Calculated properties

Task: estimate the r2SCAN meta-GGA result for BiTeO<sub>4</sub> (C2) (at a temperature of 600 K).
Answer: force from third-order IFCs as % of that from second-order IFCs at classical thermal displacements 19, percentage contribution of four-phonon processes to the scattering of heat-carrying phonons 22 and 100 × κ<sub>C</sub>/(κ<sub>P</sub> + κ<sub>C</sub>) 70

Q: What does r2SCAN meta-GGA give for SrBPO<sub>5</sub> (P3<sub>1</sub>21) (at a temperature of 300 K)?
A: The force from third-order IFCs as % of that from second-order IFCs at classical thermal displacements is 13, the percentage contribution of four-phonon processes to the scattering of heat-carrying phonons is 21 and the 100 × κ<sub>C</sub>/(κ<sub>P</sub> + κ<sub>C</sub>) is 30.